hexagonal CoHf$_{6}$S$_{2}$ [P$\bar{6}$2m] was studied in HSE06, where its computed VBM–CBM gap equals 0.00 eV.